Calculated properties

Within r2SCAN+rVV10, wz-GaN ((0001) film at -3% biaxial strain) is found to have an effective coordination number around Ga of 4.0, an average bond length lav of Ga of 1.915 Å, an effective coordination number around N of 4.0 and an average bond length lav of N of 1.915 Å.
Within r2SCAN+rVV10, NaCl-type GaN with 8.33% Zn and 8.33% Ti substitution on the cation sublattice (stress-free, one quasi-random Ga40Zn4Ti4N48 cell) is found to have an effective coordination number around Ga of 6.0, an average bond length lav of Ga of 2.105 Å, an effective coordination number around Ti of 5.7, an average bond length lav of Ti of 2.075 Å, an effective coordination number around Zn of 6.0 and an average bond length lav of Zn of 2.183 Å.
GaN in the flat-layer P6_3/mmc-type hexagonal structure (planarity imposed), with Mg on 12.5% and Ti on 12.5% of cation sites (stress-free, one quasi-random Ga36Mg6Ti6N48 cell) was studied in r2SCAN+rVV10, where its effective coordination number around Ga equals 3.8, its average bond length lav of Ga equals 1.966 Å, its effective coordination number around Ti equals 4.2, its average bond length lav of Ti equals 1.972 Å, its effective coordination number around Mg equals 4.4 and its average bond length lav of Mg equals 2.087 Å.
ZrO2:Ga (Pca2₁, 12.5% cation-site substitution, 3.12% of O sites vacant for charge balance) ((001) film at 0% biaxial strain, one quasi-random Zr28Ga4O62 cell) was studied in r2SCAN+rVV10 (remark: the polar phase is strongly distorted), where its effective coordination number around Ga equals 5.1, its average bond length lav of Ga equals 1.956 Å, its effective coordination number around Zr equals 6.3, its average bond length lav of Zr equals 2.129 Å, its effective coordination number around O equals 3.2 and its average bond length lav of O equals 2.105 Å.
Within r2SCAN+rVV10, layered hexagonal GaN, held flat, with Hf substituted on 12.5% of cation sites and 4.17% of cation sites left vacant for charge compensation (stress-free, one quasi-random Ga40Hf6N48 cell) is found to have an effective coordination number around Ga of 3.6, an average bond length lav of Ga of 1.949 Å, an effective coordination number around Hf of 4.4, an average bond length lav of Hf of 2.073 Å, an effective coordination number around N of 3.6 and an average bond length lav of N of 1.965 Å.
Gd-doped layered hexagonal GaN (16.7% of cation sites, layers held flat) (clamped to the wurtzite phase's (0001) plane at 0% biaxial strain, one quasi-random Ga40Gd8N48 cell) was studied in r2SCAN+rVV10, where its effective coordination number around Ga equals 3.2, its average bond length lav of Ga equals 1.870 Å, its effective coordination number around Gd equals 4.1, its average bond length lav of Gd equals 2.222 Å, its effective coordination number around N equals 2.8 and its average bond length lav of N equals 1.883 Å.
magnesium- and zirconium-codoped wurtzite GaN, with 8.33% and 8.33% of cation sites occupied, respectively ((0001) film at +2% biaxial strain, one quasi-random Ga40Mg4Zr4N48 cell) was studied in r2SCAN+rVV10, where its effective coordination number around Ga equals 4.0, its average bond length lav of Ga equals 1.968 Å, its effective coordination number around Mg equals 4.0, its average bond length lav of Mg equals 2.086 Å, its effective coordination number around Zr equals 4.0 and its average bond length lav of Zr equals 2.077 Å.
strontium- and titanium-codoped wurtzite GaN, with 12.5% and 12.5% of cation sites occupied, respectively (stress-free, one quasi-random Ga36Sr6Ti6N48 cell) was studied in r2SCAN+rVV10, where its effective coordination number around Ga equals 3.9, its average bond length lav of Ga equals 1.956 Å, its effective coordination number around Ti equals 3.9, its average bond length lav of Ti equals 1.938 Å, its effective coordination number around Sr equals 4.1 and its average bond length lav of Sr equals 2.398 Å.